First-principles data

| formula | symmetry | functional | result |
|---|---|---|---|
| insizwaite (PtBi2) | - | r2SCAN+rVV10 | states at the Fermi level 0.27 per eV per atom |
| hexagonal Y3Ag5 | P-62m | r2SCAN | resistivity times mean free path along worst axis 25.8 ×10⁻¹⁶ Ω m² |
| Ca3Ta3WN8 | R-3m | r2SCAN | unscreened plasma energy of free electrons 3.92 eV; least unscreened plasma energy over polarisations 2.64 eV; lowest plasmon 14.18 eV; sunlight absorbed by an opaque piece 59 %; daylight through a 10 nm film 61 %; width of hyperbolic range 0.16 eV |
| Ni6SnGe | P4/mmm | r2SCAN | mean Bader charge (Ni) -0.13 e; mean Bader charge (Sn) 0.59 e; mean Bader charge (Ge) 0.21 e |